Relaxed structures from a DFT study of these cases:
- C on O's site with added F near the interface of amorphous HfO2 on amorphous InGaZnO4
- C on O's site near the interface of amorphous HfO2 on amorphous InGaZnO4

They can include metastable forms and reference structures, such as a clean host or a free molecule. Learned potentials proposed many of the starting structures, and made any amorphous part.

A periodic cell (CGa20Hf40In20O159Zn20, charge +2), relaxed in r2SCAN:
260
Lattice="11 0 0 0 11 0 0 0 26.3517" pbc="T T T"
O 7.891 1.073 0.064
O 6.095 8.432 0.097
In 1.768 9.335 0.234
O 5.228 0.095 0.457
O 4.422 5.723 0.467
Ga 0.902 4.377 0.717
O 3.484 8.292 0.682
In 9.567 2.204 0.886
O 10.415 5.631 0.904
Zn 5.296 2.022 0.981
O 0.272 7.994 1.115
O 7.671 9.799 1.536
O 7.259 5.506 1.632
Zn 7.061 7.583 1.588
In 4.892 9.596 1.832
In 1.938 1.079 1.906
In 9.756 9.624 1.859
O 0.809 10.328 1.852
O 0.797 2.877 1.978
O 1.889 5.403 1.983
Zn 7.327 0.626 2.074
O 3.72 2.183 2.17
In 3.674 6.642 2.231
Ga 9.041 5.55 2.278
O 8.868 7.507 2.298
O 6.645 2.451 2.401
Ga 0.701 6.806 2.474
O 9.317 0.881 2.615
O 9.261 3.694 2.657
Zn 6.185 4.277 2.656
Zn 2.998 3.812 2.841
O 5.422 7.772 2.761
O 3.274 10.489 2.833
O 2.033 7.861 3.151
O 4.586 4.888 3.427
O 5.913 10.888 3.403
Ga 1.689 9.661 3.572
Zn 4.312 1.001 3.698
O 10.523 5.961 3.652
Zn 8.173 2.494 3.84
In 0.165 3.877 3.79
O 10.412 9.343 3.921
O 1.325 0.665 4.082
O 7.752 5.974 4.425
In 9.198 7.652 4.498
In 10.288 0.433 4.563
O 2.075 3.986 4.551
In 5.867 7.155 4.693
Ga 6.921 10.372 4.82
O 3.748 6.792 4.908
O 7.346 8.637 4.979
O 8.267 0.644 5.195
O 10.298 2.63 5.182
O 6.969 3.149 5.242
O 3.86 1.798 5.402
O 2.182 9.481 5.433
In 3.735 4.762 5.511
Ga 7.38 4.826 5.809
In 2.131 0.689 6.072
Zn 5.559 2.123 6.108
Ga 3.067 7.996 6.063
O 5.734 5.58 6.25
O 6.098 0.084 6.343
O 10.019 7.586 6.43
O 0.089 10.799 6.463
O 4.82 8.462 6.67
Zn 0.508 8.854 6.684
Ga 10.737 3.069 6.921
Ga 7.894 0.966 7.039
O 0.229 4.792 7.263
O 8.481 4.929 7.275
O 1.896 7.447 7.349
Ga 4.983 10.106 7.43
O 3.376 4.48 7.547
Ga 9.92 6.104 7.46
O 1.127 1.974 7.629
Zn 5.663 6.955 7.632
O 9.276 2.171 7.721
O 3.322 10.865 7.709
O 6.577 2.109 7.881
O 8.619 10.592 8.016
Zn 1.838 5.632 8.055
In 10.547 0.422 8.402
O 7.306 7.279 8.561
In 7.848 3.544 8.801
O 0.82 9.625 8.805
O 5.803 10.373 9.063
Zn 2.153 2.314 9.199
Ga 4.329 4.547 9.165
O 4.615 6.492 9.203
O 10.496 6.649 9.192
In 7.755 9.168 9.161
Ga 2.557 10.13 9.243
Zn 5.39 1.394 9.259
O 4.036 2.72 9.648
O 6.196 4.493 9.677
Ga 0.106 8.316 9.902
O 9.425 3.966 10.024
O 2.52 5.466 10.048
O 3.739 8.928 9.978
O 2.515 0.563 10.373
O 10.588 0.974 10.369
In 6.429 6.517 10.39
O 9.457 8.906 10.406
Ga 3.297 7.156 10.472
Ga 9.794 5.662 10.586
O 1.539 3.061 10.94
Ga 5.168 9.71 10.917
O 1.518 7.83 10.982
O 6.691 8.645 11.003
O 5.75 0.646 11.149
In 8.458 0.766 11.401
In 10.522 2.876 11.438
O 8.276 6.271 11.417
Zn 0.986 0.276 11.604
Ga 1.856 4.834 11.742
In 3.373 2.137 11.815
O 10.973 5.093 11.875
O 4.712 6.793 11.903
C 5.383 1.299 12.211
O 3.49 4.145 12.28
In 8.676 8.332 12.308
O 0.328 9.759 12.471
O 4.564 9.677 12.681
Ga 1.055 8.112 12.835
O 8.442 10.288 12.898
O 10.463 1.544 13.031
Ga 4.604 5.31 13.026
O 6.228 1.319 13.14
O 2.222 1.013 13.21
Zn 7.778 5.419 13.162
O 1.966 6.384 13.202
O 10.361 7.365 13.313
Zn 5.609 8.233 13.433
O 6.171 4.479 13.468
O 7.355 7.415 13.699
Zn 10.12 10.636 13.734
O 1.043 3.817 13.775
Zn 3.135 10.297 13.83
O 9.244 4.634 14.082
Hf 0.064 5.587 14.109
O 1.937 8.678 14.442
Hf 0.919 2.023 14.484
O 4.188 5.51 14.85
Hf 6.585 1.207 15.142
Hf 2.964 7.124 15.231
O 4.766 8.176 15.232
O 0.139 0.042 15.392
Zn 8.268 7.121 15.389
O 4.835 2.342 15.486
O 8.205 0.195 15.558
Hf 5.681 4.248 15.567
O 10.23 2.541 15.682
O 7.393 2.965 15.663
O 1.436 5.854 15.741
O 2.872 10.724 15.681
O 9.912 6.122 15.975
O 5.446 10.812 15.959
O 7.143 5.605 16.084
O 2.129 2.305 16.158
Hf 9.005 4.199 16.163
Hf 9.636 0.891 16.632
O 7.684 8.454 16.663
Hf 1.313 9.827 16.678
Hf 3.891 1.073 16.805
Hf 5.784 8.963 16.788
O 2.454 8.012 17.081
O 10.772 8.305 17.105
O 10.853 4.278 17.449
Hf 0.492 6.449 17.432
O 5.309 4.334 17.527
Hf 1.691 3.388 17.781
O 5.169 7.348 17.896
O 10.569 10.622 17.93
O 8.294 4.514 18.04
O 5.624 1.399 18.062
O 2.406 10.778 18.092
Hf 6.697 5.92 18.248
Hf 9.08 8.808 18.215
O 9.24 1.999 18.276
O 3.326 2.357 18.473
O 2.058 5.289 18.533
O 8.048 10.52 18.547
O 5.095 9.824 18.573
O 0.814 2.189 19.035
O 8.087 7.214 19.058
Hf 3.586 8.427 19.061
Hf 5.166 3.162 19.222
Hf 9.845 3.815 19.272
O 10.544 6.074 19.264
O 1.613 7.848 19.628
Hf 9.663 0.543 19.698
Hf 6.269 0.256 19.765
Hf 2.488 0.857 19.874
O 5.872 5.173 19.866
O 9.952 8.83 20.037
O 6.816 2.412 20.155
Hf 1.379 5.86 20.411
O 4.509 1.241 20.455
O 8.632 4.803 20.541
O 2.962 9.903 20.521
O 0.502 0.146 20.641
O 4.25 7.507 20.638
O 9.614 2.305 20.794
O 0.401 4.162 20.791
O 8.11 0.173 20.939
O 4.108 3.801 20.854
Hf 9.247 6.72 20.896
Hf 0.746 9.119 21.096
O 5.966 9.921 21.439
O 2.235 2.042 21.527
Hf 7.558 3.502 21.696
Hf 4.695 5.654 21.672
O 0.168 7.047 21.733
O 7.863 7.838 21.809
Hf 0.342 2.378 21.915
O 2.549 5.939 22.019
Hf 4.183 9.215 22.285
Hf 4.133 2.335 22.387
O 6.56 5.164 22.354
Hf 7.901 9.781 22.401
O 2.102 8.69 22.586
O 10.079 9.55 22.58
O 3.995 0.196 22.852
O 6.181 2.411 22.865
O 9.021 5.739 22.858
O 5.103 7.4 23.078
O 8.732 2.953 23.256
O 4.179 4.296 23.266
O 0.559 0.891 23.452
O 0.443 3.487 23.549
Hf 7.283 6.734 23.548
Hf 1.56 6.971 23.5
O 8.531 0.138 24.013
O 7.295 8.768 24.114
O 3.291 2.109 24.33
Hf 9.708 4.472 24.358
Hf 10.408 10.453 24.385
O 3.978 9.258 24.506
O 6.137 0.317 24.55
Hf 7.324 2.017 24.582
O 0.121 6.054 24.63
O 2.978 6.362 24.733
Hf 4.142 0.236 24.885
O 5.916 5.875 24.888
O 0.638 8.653 24.882
Hf 1.223 2.081 25.015
Hf 4.05 4.365 25.24
O 8.517 6.332 25.27
Hf 4.616 7.437 25.343
O 8.285 3.602 25.63
O 5.616 3.068 25.721
Hf 7.294 10.051 25.79
O 10.82 0.824 25.934
O 10.775 3.373 25.921
Hf 10.176 7.306 25.893
O 9.327 9.277 25.91
O 2.295 3.705 26.024
O 2.404 0.396 26.111
Zn 6.984 4.926 26.182

A periodic cell (CGa20Hf40In20O159Zn20, charge +2), relaxed in r2SCAN:
260
Lattice="11 0 0 0 11 0 0 0 26.3517" pbc="T T T"
O 7.817 1.059 0.059
O 6.045 8.408 0.094
In 1.721 9.323 0.217
O 5.172 0.081 0.447
O 4.381 5.708 0.444
Ga 0.866 4.353 0.707
O 3.441 8.285 0.667
In 9.49 2.196 0.868
O 10.376 5.614 0.918
Zn 5.243 2.007 0.978
O 0.235 7.981 1.105
O 7.628 9.793 1.533
Zn 7.03 7.592 1.595
O 7.216 5.505 1.663
In 4.85 9.592 1.828
O 0.775 10.319 1.845
In 1.907 1.071 1.91
In 9.721 9.612 1.852
O 0.768 2.869 1.978
O 1.86 5.388 1.965
Zn 7.274 0.611 2.089
O 3.685 2.185 2.191
In 3.643 6.646 2.197
Ga 9.001 5.552 2.31
O 8.838 7.512 2.303
O 6.603 2.455 2.376
Ga 0.672 6.79 2.46
O 9.259 0.891 2.626
O 9.229 3.691 2.667
Zn 6.135 4.271 2.693
O 5.388 7.777 2.759
O 3.24 10.484 2.84
Zn 2.968 3.815 2.863
O 2.005 7.844 3.14
O 4.537 4.94 3.441
O 5.893 10.888 3.448
Ga 1.653 9.642 3.574
Zn 4.283 0.992 3.712
O 10.499 5.963 3.657
Zn 8.121 2.506 3.829
In 0.141 3.874 3.784
O 10.389 9.358 3.92
O 1.288 0.671 4.082
O 7.75 6.002 4.432
In 9.187 7.67 4.505
In 10.256 0.455 4.567
O 2.048 4.027 4.571
In 5.863 7.196 4.696
Ga 6.89 10.406 4.891
O 3.756 6.904 4.975
O 7.338 8.669 5
O 10.299 2.668 5.221
O 6.897 3.219 5.184
O 8.251 0.68 5.251
O 3.853 1.756 5.427
O 2.146 9.492 5.437
In 3.696 4.872 5.51
Ga 7.364 4.859 5.821
In 2.111 0.681 6.069
Zn 5.53 2.169 6.143
Ga 3.099 8.093 6.165
O 5.741 5.655 6.271
O 6.114 0.111 6.442
O 10.016 7.604 6.436
O 0.047 10.799 6.469
Zn 0.491 8.869 6.71
O 4.832 8.558 6.79
Ga 10.764 3.122 6.949
Ga 7.899 1.028 7.095
O 8.46 4.988 7.298
O 0.202 4.842 7.408
O 1.901 7.533 7.434
O 3.359 4.621 7.533
Ga 9.89 6.16 7.504
O 1.135 1.981 7.613
Ga 4.977 10.207 7.565
Zn 5.668 7.008 7.672
O 3.248 10.799 7.725
O 6.595 2.212 7.838
O 9.301 2.237 7.776
Zn 1.839 5.706 8.107
O 8.595 10.701 8.181
In 10.578 0.486 8.388
O 7.293 7.403 8.636
In 7.837 3.604 8.839
O 0.735 9.632 8.855
Ga 4.346 4.62 9.135
Zn 2.235 2.26 9.19
O 4.582 6.579 9.239
O 5.783 10.558 9.236
O 10.383 6.778 9.261
In 7.662 9.286 9.278
Ga 2.513 10.069 9.269
Zn 5.561 1.56 9.421
O 4.078 2.783 9.471
O 6.205 4.635 9.624
Ga 0.057 8.374 10.007
O 2.533 5.499 10.14
O 3.73 8.968 10.113
O 9.329 4 10.18
O 2.44 0.547 10.319
O 10.593 0.99 10.382
In 6.407 6.603 10.43
O 7.159 2.053 10.636
Ga 9.833 5.689 10.647
Ga 3.286 7.182 10.574
O 9.42 9.088 10.624
O 1.401 2.994 10.765
O 1.473 7.955 11.114
O 6.65 8.774 11.122
Ga 5.081 9.929 11.073
O 8.296 6.333 11.44
In 10.492 2.897 11.473
In 9.31 0.043 11.68
C 7.586 1.455 11.667
In 4.034 1.691 11.73
Ga 1.951 4.489 11.658
Zn 1.202 0.369 11.76
O 0.091 5.169 11.857
O 4.716 6.7 11.96
O 3.659 3.825 12.12
In 8.607 8.239 12.492
O 0.241 9.932 12.638
O 6.96 1.537 12.777
O 4.634 9.617 12.838
Ga 4.653 5.085 12.921
O 10.64 1.516 13.037
Ga 1.048 8.246 12.97
Zn 7.882 5.334 13.148
O 2.537 0.941 13.225
O 6.282 4.394 13.361
O 2.027 6.548 13.393
O 10.405 7.386 13.381
Zn 5.574 8.06 13.442
O 8.491 10.125 13.403
O 1.289 3.853 13.511
O 7.318 7.258 13.774
O 9.396 4.565 14.007
Hf 0.177 5.555 14.053
Zn 3.35 10.269 14.078
Zn 10.188 10.619 14.264
Hf 1.258 2.085 14.354
O 1.963 8.751 14.612
Hf 7.159 1.074 14.831
O 4.28 5.347 14.759
O 5.287 2.173 15.117
Hf 3.019 6.909 15.191
O 4.734 8.089 15.242
Hf 5.887 4.124 15.439
Zn 8.325 7.106 15.434
O 0.621 0.155 15.517
O 7.67 2.922 15.512
O 8.876 0.5 15.626
O 10.83 2.776 15.731
O 2.623 2.448 15.839
O 1.507 5.564 15.804
O 5.976 10.815 15.802
O 10.008 6.116 15.923
O 7.256 5.532 16.022
O 3.328 10.569 15.995
Hf 9.128 4.231 16.174
Hf 4.318 1.211 16.585
O 7.67 8.466 16.624
Hf 1.467 9.584 16.595
Hf 5.749 8.999 16.744
Hf 10.284 1.141 16.89
O 2.447 7.733 17.065
O 10.82 8.282 17.09
Hf 1.728 3.386 17.413
O 5.34 4.193 17.38
Hf 0.56 6.413 17.468
O 10.829 4.299 17.566
O 5.192 7.336 17.877
O 5.688 1.402 18.044
O 8.286 4.486 17.997
O 10.338 10.524 18.035
Hf 6.656 5.89 18.194
Hf 9.036 8.804 18.183
O 0.873 1.829 18.311
O 9.191 1.982 18.329
O 3.31 2.289 18.296
O 2.224 10.225 18.275
O 2.068 5.156 18.515
O 5.008 9.844 18.499
O 7.858 10.354 18.737
O 8.069 7.145 19.002
Hf 3.514 8.417 19.02
Hf 5.093 3.141 19.175
Hf 9.766 3.817 19.302
O 10.538 6.037 19.288
O 1.581 7.726 19.607
Hf 2.437 0.756 19.679
Hf 6.19 0.2 19.794
Hf 9.474 0.46 19.757
O 5.78 5.134 19.774
O 9.898 8.729 20.043
O 6.726 2.402 20.153
O 4.413 1.204 20.355
Hf 1.354 5.727 20.384
O 8.565 4.788 20.548
O 0.392 0.142 20.572
O 0.444 3.957 20.64
O 4.187 7.5 20.63
O 2.901 9.864 20.571
O 9.583 2.259 20.794
O 4.019 3.78 20.806
Hf 9.205 6.725 20.873
Hf 0.72 9.067 21.032
O 7.974 0.224 21.06
O 2.162 1.927 21.348
O 5.888 9.859 21.424
Hf 4.615 5.639 21.636
Hf 7.461 3.47 21.698
O 0.13 6.97 21.72
O 7.797 7.804 21.8
Hf 0.302 2.23 21.896
O 2.491 5.891 22.008
Hf 4.032 2.289 22.318
O 6.478 5.144 22.304
Hf 4.107 9.178 22.267
Hf 7.823 9.74 22.431
O 2.012 8.652 22.575
O 10.001 9.525 22.553
O 3.959 0.173 22.819
O 6.071 2.379 22.84
O 8.953 5.697 22.858
O 5.033 7.361 23.074
O 4.105 4.258 23.23
O 8.611 2.917 23.268
O 0.542 0.807 23.442
O 0.348 3.405 23.502
Hf 7.219 6.693 23.526
Hf 1.489 6.93 23.478
O 8.47 0.069 24.041
O 7.22 8.714 24.12
O 3.176 2.064 24.248
Hf 9.642 4.423 24.339
Hf 10.353 10.395 24.375
O 6.08 0.269 24.529
O 3.903 9.243 24.497
Hf 7.207 2.007 24.591
O 0.06 6.004 24.621
O 2.926 6.34 24.715
Hf 4.082 0.224 24.852
O 5.86 5.822 24.867
O 0.58 8.61 24.875
Hf 1.159 2.047 25.005
Hf 4.001 4.351 25.203
O 8.457 6.306 25.271
Hf 4.566 7.419 25.322
O 8.213 3.584 25.643
O 5.516 2.985 25.666
Hf 7.249 10.029 25.786
O 10.744 0.797 25.911
O 10.723 3.358 25.915
Hf 10.131 7.264 25.896
O 9.275 9.231 25.913
O 2.249 3.673 25.995
O 2.353 0.394 26.104
Zn 6.985 4.985 26.192

A periodic cell (CGa20Hf40In20O159Zn20, charge +2), relaxed in r2SCAN:
260
Lattice="11 0 0 0 11 0 0 0 26.3517" pbc="T T T"
O 7.869 1.074 0.075
O 6.065 8.415 0.077
In 1.73 9.327 0.238
O 4.405 5.697 0.437
O 5.198 0.098 0.466
Ga 0.866 4.348 0.711
O 3.46 8.295 0.656
In 9.566 2.151 0.9
O 10.372 5.59 0.893
Zn 5.26 2.02 0.987
O 0.234 7.964 1.134
O 7.62 9.788 1.535
O 7.216 5.463 1.615
Zn 7.015 7.536 1.553
In 4.886 9.594 1.835
In 1.918 1.067 1.923
In 9.717 9.598 1.863
O 0.795 10.299 1.874
O 0.742 2.85 1.977
O 1.854 5.381 1.98
Zn 7.293 0.61 2.106
In 3.632 6.647 2.144
O 3.686 2.202 2.204
Ga 9.002 5.512 2.262
O 8.808 7.471 2.293
O 6.571 2.433 2.457
Ga 0.674 6.791 2.501
O 9.291 0.83 2.611
O 9.207 3.656 2.677
Zn 6.127 4.276 2.676
O 5.374 7.75 2.736
O 3.266 10.492 2.84
Zn 2.991 3.837 2.881
O 2.029 7.835 3.154
O 4.557 4.975 3.479
O 5.886 10.866 3.459
O 10.478 5.935 3.648
Ga 1.709 9.643 3.579
Zn 4.305 1.011 3.721
In 0.126 3.851 3.792
Zn 8.095 2.488 3.882
O 10.324 9.316 3.932
O 1.279 0.644 4.086
O 7.684 5.942 4.418
In 9.109 7.636 4.486
In 10.229 0.403 4.567
O 2.041 4.008 4.571
In 5.802 7.098 4.656
Ga 6.84 10.35 4.917
O 7.245 8.6 5.02
O 3.729 6.881 5.081
O 8.191 0.655 5.199
O 10.266 2.611 5.197
O 6.907 3.144 5.308
O 3.828 1.757 5.444
O 2.151 9.481 5.452
In 3.655 4.837 5.569
Ga 7.317 4.831 5.832
In 2.08 0.672 6.079
Zn 5.492 2.136 6.208
Ga 3.067 8.091 6.243
O 5.693 5.598 6.312
O 9.981 7.573 6.398
O 6.064 0.086 6.48
O 0.06 10.793 6.465
Zn 0.44 8.856 6.65
Ga 10.695 3.067 6.928
O 4.746 8.589 6.942
Ga 7.849 0.962 7.066
O 0.205 4.784 7.282
O 8.468 4.956 7.263
Ga 9.917 6.114 7.446
O 1.813 7.499 7.441
O 3.297 4.5 7.598
O 1.048 1.953 7.662
O 9.232 2.173 7.749
Zn 5.617 7.005 7.674
Ga 4.899 10.263 7.653
O 3.175 10.894 7.783
O 6.565 2.141 7.949
O 8.62 10.488 7.859
Zn 1.775 5.67 8.125
In 10.489 0.417 8.4
O 7.283 7.293 8.589
In 7.841 3.613 8.777
O 0.734 9.665 8.898
Zn 2.095 2.336 9.187
Ga 4.273 4.569 9.201
O 10.499 6.64 9.19
In 7.771 9.165 9.202
O 4.569 6.482 9.271
Ga 2.48 10.133 9.329
O 5.544 10.672 9.372
Zn 5.591 1.656 9.582
O 3.949 2.735 9.669
O 6.158 4.476 9.685
Ga 0.11 8.279 9.948
O 3.663 8.902 10.026
O 9.362 3.97 10.094
O 2.438 5.483 10.118
O 10.332 1.01 10.415
In 6.409 6.501 10.419
O 2.364 0.54 10.493
O 9.464 8.838 10.499
Ga 9.781 5.682 10.602
Ga 3.235 7.144 10.576
In 8.343 0.297 10.94
O 1.426 2.987 10.936
Ga 5.105 9.673 10.942
O 6.607 8.582 11.018
O 1.48 7.915 11.119
O 8.276 6.307 11.431
In 10.386 2.901 11.55
Zn 0.814 0.305 11.677
O 5.573 1.689 11.652
In 3.394 2.055 11.74
Ga 1.816 4.664 11.754
O 7.678 2.234 11.947
O 10.981 5.153 11.882
O 4.65 6.816 11.971
O 3.539 4.085 12.201
In 8.704 8.391 12.413
C 6.582 1.856 12.48
O 0.136 9.835 12.644
O 4.702 9.844 12.715
O 8.221 10.415 12.878
O 10.718 1.541 13.042
Ga 4.593 5.278 13.014
Ga 1.014 8.243 12.979
Zn 7.846 5.434 13.163
O 2.533 1.046 13.331
O 1.995 6.534 13.349
O 6.213 4.517 13.389
O 10.363 7.394 13.421
Zn 5.641 8.247 13.396
O 1.187 3.875 13.636
O 7.388 7.434 13.727
Zn 9.916 10.865 13.792
O 9.324 4.619 14.043
Zn 3.331 10.321 14.03
Hf 0.124 5.602 14.118
Hf 1.167 2.083 14.48
O 1.963 8.807 14.57
Hf 6.892 1.173 14.706
O 4.249 5.463 14.848
O 5.113 2.27 15.165
Hf 2.99 7.061 15.199
O 4.748 8.219 15.166
O 8.601 0.292 15.328
Zn 8.345 7.129 15.4
O 0.46 0.215 15.477
O 7.569 2.902 15.501
Hf 5.817 4.2 15.476
O 10.499 2.668 15.669
O 1.486 5.757 15.772
O 5.817 10.872 15.757
O 2.453 2.469 16.034
O 7.224 5.572 16.022
O 9.977 6.108 15.97
O 3.183 10.669 15.95
Hf 9.094 4.206 16.157
Hf 9.877 0.998 16.603
Hf 4.249 1.214 16.646
O 7.697 8.49 16.61
Hf 1.37 9.742 16.647
Hf 5.788 9.025 16.72
O 2.455 7.87 17.075
O 10.809 8.285 17.089
O 5.346 4.229 17.422
O 10.91 4.284 17.495
Hf 0.58 6.447 17.461
Hf 1.775 3.373 17.701
O 5.221 7.368 17.822
O 10.472 10.575 17.899
O 5.737 1.421 18.043
O 8.313 4.498 17.996
O 9.258 1.999 18.229
Hf 6.685 5.922 18.186
Hf 9.076 8.807 18.176
O 2.248 10.353 18.293
O 3.389 2.249 18.384
O 5.056 9.881 18.47
O 2.119 5.228 18.557
O 7.978 10.451 18.605
O 0.902 2.036 18.822
O 8.095 7.178 19.001
Hf 3.527 8.48 19.01
Hf 5.181 3.15 19.207
Hf 9.85 3.811 19.255
O 10.567 6.044 19.266
O 1.6 7.788 19.62
Hf 9.63 0.512 19.667
Hf 6.284 0.239 19.766
Hf 2.491 0.799 19.779
O 5.835 5.167 19.782
O 9.94 8.781 20.017
O 6.82 2.421 20.167
O 4.518 1.23 20.413
Hf 1.385 5.801 20.411
O 8.627 4.79 20.509
O 0.458 0.125 20.622
O 4.23 7.519 20.592
O 2.975 9.88 20.582
O 9.648 2.277 20.738
O 0.45 4.063 20.726
O 4.085 3.792 20.814
Hf 9.239 6.712 20.855
O 8.108 0.183 20.962
Hf 0.739 9.092 21.067
O 5.965 9.897 21.413
O 2.227 1.963 21.457
Hf 4.666 5.667 21.623
Hf 7.554 3.513 21.703
O 0.15 7.002 21.728
O 7.859 7.813 21.795
Hf 0.343 2.296 21.899
O 2.542 5.93 22.018
Hf 4.115 2.315 22.347
O 6.525 5.168 22.298
Hf 4.168 9.206 22.257
Hf 7.896 9.755 22.392
O 2.063 8.674 22.589
O 10.06 9.518 22.573
O 4.013 0.195 22.84
O 8.981 5.67 22.837
O 6.166 2.414 22.865
O 5.074 7.381 23.054
O 8.741 2.891 23.223
O 4.155 4.278 23.229
O 0.561 0.839 23.452
O 0.431 3.436 23.526
Hf 7.264 6.712 23.53
Hf 1.529 6.956 23.489
O 8.514 0.108 24.023
O 7.269 8.75 24.1
O 3.265 2.099 24.305
Hf 9.694 4.435 24.33
Hf 10.394 10.413 24.382
O 3.959 9.252 24.487
O 6.12 0.303 24.559
Hf 7.321 1.989 24.561
O 0.095 6.023 24.623
O 2.953 6.346 24.723
Hf 4.125 0.227 24.873
O 5.891 5.856 24.856
O 0.611 8.623 24.892
Hf 1.204 2.051 25.011
Hf 4.01 4.341 25.199
O 8.49 6.337 25.248
Hf 4.595 7.427 25.299
O 8.242 3.604 25.567
O 5.578 3.064 25.73
Hf 7.277 10.034 25.789
O 10.807 0.78 25.933
O 10.739 3.331 25.914
Hf 10.149 7.269 25.895
O 9.303 9.252 25.922
O 2.26 3.686 26.014
O 2.39 0.39 26.116
Zn 6.915 4.877 26.166
